First-principles data

crystal & space group & theory & remark & ω_max(Γ) [cm^-1] \\
\hline
AuNiTe & P4/nmm, No. 129 & MACE-MPA-0 (machine-learned potential) & without LO-TO splitting & 126 \\